| Crystal | Symmetry | Case | Theory | Result |
|---|---|---|---|---|
| C9H5N | P-1 | at 2 GPa | PBEsol+D3(BJ) | computed smallest valence-to-conduction band gap at the same k-point 2.848 eV |
| TiZr<sub>3</sub>SSe<sub>7</sub> | P3m1, No. 156 | +3.6% biaxial strain in (0001), no Poisson relaxation | vdW-DF3-opt2 | computed smallest valence-to-conduction band gap at the same k-point 0.248 eV |
| Pb<sub>3</sub>Sn<sub>2</sub>BeTe<sub>6</sub> (lead tin beryllium telluride) | C2/m, No. 12 | - | DFT-HSE06 | computed smallest valence-to-conduction band gap at the same k-point 0.562 eV |
| PbTiO<sub>3</sub> (lead titanium oxide) | Amm2, No. 38 | - | DFT-r2SCAN | computed smallest valence-to-conduction band gap at the same k-point 2.709 eV |
| SrPtF<sub>6</sub> (strontium platinum fluoride) | Fm-3m, No. 225 | +1.5% isotropic strain within the (001) plane | DFT-PBEsol | computed smallest valence-to-conduction band gap at the same k-point 2.510 eV |
| C10H9BrClNO2 | P21 | at 8 GPa | HSE06+D3 | computed smallest valence-to-conduction band gap at the same k-point 4.572 eV; hole effective mass m<sub>h</sub>* harmonically averaged over directions 2.362 mₑ |
| MgGaSiN<sub>3</sub> | Cc, No. 9 | +1% isotropic strain within the (001) plane | DFT-HSE06 | computed smallest valence-to-conduction band gap at the same k-point 4.935 eV; hole effective mass m<sub>h</sub>* harmonically averaged over directions 1.230 mₑ; strain energy per atom 2.722 meV per atom; average in-plane normal stress (+ tensile, − compressive) 4.065 GPa |
| Ga<sub>2</sub>Al<sub>2</sub>BAs<sub>5</sub> | R3m, No. 160 | uniaxial strain ε = -1.2% along [0001] | DFT-r2SCAN | computed smallest valence-to-conduction band gap at the same k-point 0.387 eV |
| ZnPbHg<sub>6</sub>S<sub>8</sub> (zinc lead mercury sulfide) | Pm, No. 6 | - | DFT-HSE06 | computed smallest valence-to-conduction band gap at the same k-point 1.455 eV |
| C<sub>6</sub>H<sub>8</sub>O<sub>4</sub> | P1, No. 1 | +3.6% biaxial strain in (010), no Poisson relaxation | HSE06+D3 | computed smallest valence-to-conduction band gap at the same k-point 5.181 eV |
| β-Zn<sub>2</sub>V<sub>2</sub>O<sub>7</sub> | - | [010], [100] shear strain component = +1.8% | DFT-HSE06 | computed smallest valence-to-conduction band gap at the same k-point 4.078 eV; hole effective mass m<sub>h</sub>* harmonically averaged over directions 1.914 mₑ; strain energy per atom -4.559 meV per atom; shear stress component -1.654 GPa |
| Ag3InAl2Se6 | I212121 | - | HSEsol | computed smallest valence-to-conduction band gap at the same k-point 1.643 eV |